{"compound": "Y4BiTe3", "space_group": "I4/mmm, tetragonal", "method": "r2SCAN", "volume [Å³ per atom]": 29.9}
{"compound": "ScZrS", "space_group": "P4/nmm", "method": "r2SCAN", "volume [Å³ per atom]": 20.2}
{"compound": "SrPtZn", "space_group": "P-6m2", "method": "MACE-MPA-0 (machine-learned potential)", "volume [Å³ per atom]": 24.3}
{"compound": "In2GaP2As", "space_group": "I-4m2", "method": "r2SCAN", "volume [Å³ per atom]": 24.7}